Calculated properties

intermetallic IrCo2Ag in Pmmm, No. 47
functional: SevenNet-l3i5 (machine-learned potential)
E_form: 0.3 eV atom⁻¹

ordered Cd0.5Zn0.5S0.5Se0.5 in R3m, No. 160, (11-20) face, d_slab = 10.0 Å
functional: r2SCAN+D3(BJ)
EA: 4.0 eV